Computed values

Na2AgTl3S6 (C2/m); r2SCAN meta-GGA; ΔE_f: -0.5 eV atom⁻¹
MgCd5Te6 (P-4m2), point defect Se_{Te} (site 1 of 3), 1 in every 12 substituted; HSE06 hybrid DFT; calculated widest band gap in the vicinity of the Fermi level: 1.696 eV; calculated E_gap (HOMO-LUMO): 1.696 eV
Mg4Au3Ga (P4/mmm); DFT-LDA; near-Fermi-level density of states (DOS, window half-width ≈ 0.2 eV): 0.265 states/eV per atom
LaTaN2O (P21/m), (010) surface, 5.8 Å film; GGA-PBEsol; specific surface energy: 1.2 J m⁻²
LaNb2Fe9 (C2/m), point defect Ti_{Nb}, 1 in every 6 substituted; r2SCAN meta-GGA (remark: doubtful); near-Fermi-level density of states (DOS, window half-width ≈ 0.4 eV): 0.733 states/eV per atom; electron spin polarization in an energy window around E_F: -14.81 %; total spin magnetic moment of the cell: 55.46 μ_B; highest spin magnetic moment among all atomic sites: 2.712 μ_B
Sr2H3NO6 (P-62m), Ca substituting for Sr, 1 in 4; HSE06 hybrid DFT; calculated widest band gap in the vicinity of the Fermi level: 4.724 eV; calculated E_gap (HOMO-LUMO): 4.724 eV
ZrV2SnSe8 (P2/m), point defect Ta_{V} (site 1 of 2), 1 in every 4 substituted; HSE06+D3(BJ); total spin magnetic moment of the cell: 4.049 μ_B; highest spin magnetic moment among all atomic sites: 1.938 μ_B
Cu2MoCl6 (R3), atomically thin sheet, 1L nanosheet; r2SCAN meta-GGA; calculated E_g: 0.0 eV
Mg5Pt6In (Immm); GGA-PBEsol; lowest Γ-point phonon frequency excluding acoustic modes (imaginary reported as negative): 77.56 cm^-1
TaPtTe5 (Cmcm); SOGGA; near-Fermi-level density of states (DOS, window half-width ≈ 0.4 eV): 0.279 states/eV per atom
HfRuNiSi2 (I-4m2), (100) slab, d_slab = 5.7 Å; r2SCAN meta-GGA; mean nearest-neighbour (NN) spacing: 2.381 Å; vertical distance between the film's topmost and bottommost nuclei: 4.062 Å; minimum distance between any two atoms: 2.246 Å
Al2C (P6_3/mmc), (10-10) slab, d_slab = 13.5 Å; MS-B86bl (remark: doubtful: it includes the strain energy of another functional's geometry); specific surface energy: 1.2 J m⁻²
Co2Si3 (P-3m1), (0001) surface, 13.9 Å film; DFT-LDA (remark: doubtful: it includes the strain energy of another functional's geometry); specific surface energy: 1.8 J m⁻²
Pd6SnBi2 (Cm), point defect Sb_{Sn}, 1 in every 4 substituted; BLYP; near-Fermi-level density of states (DOS, window half-width ≈ 0.4 eV): 0.394 states/eV per atom
BaIrO5 (P-1), (010) slab, d_slab = 11.6 Å; GGA-PBEsol; specific surface energy: 0.4 J m⁻²
ScNiAlN (P4/nmm), (100) slab, d_slab = 6.6 Å; HSE06 hybrid DFT; work function: 3.6 eV
CdIn4Sb4S (Cm), point defect Te_{Sb} (site 4 of 4), 1 in every 12 substituted; r2SCAN meta-GGA (remark: doubtful); substitution energy: -0.1 eV
TaNbWMo (P4mm); MACE-MPA-0 (machine-learned potential); bulk modulus: 276 GPa
ScTe2 (Immm), (100) surface, 11.7 Å film; HISS; work function: 5.2 eV
kotulskite (PdTe) (P63/mmc); optB88-vdW; near-Fermi-level density of states (DOS, window half-width ≈ 0.4 eV): 0.539 states/eV per atom
PtAu4Ag (Cmc2_1), (010) slab, d_slab = 14.8 Å; GGA-PBEsol (remark: doubtful: this method may have relaxed the cell to another structure than the given one); specific surface energy: 1.2 J m⁻²
Hf4VC5 (I4/mmm); mTASK; near-Fermi-level density of states (DOS, window half-width ≈ 0.4 eV): 0.258 states/eV per atom
PtAg3 (Pm-3m), point defect Ir_{Pt}, 1 in every 8 substituted; HSE06 hybrid DFT; near-Fermi-level density of states (DOS, window half-width ≈ 0.4 eV): 0.288 states/eV per atom
WMo11 (Immm), neutral W-on-Mo antisite (site 2 of 5), 24-atom cell, Mo-rich; r2SCAN+SOC; ΔE_f: 0.0 eV